DFT results

PET-OMat-S (machine-learned potential) gives Zn4HgSe3Te2 (space group Imm2, No. 44) a bulk modulus of 47 GPa.
MACE-MPA-0 (machine-learned potential) predicts that Co3ScLu2C6 (space group C2, No. 5) has a bulk modulus of 190 GPa.